Calculated properties

At the GW (G0W0 from r2SCAN) level, Ba(N3)Cl in P21/m shows a calculated electronic band gap of 7.07 eV.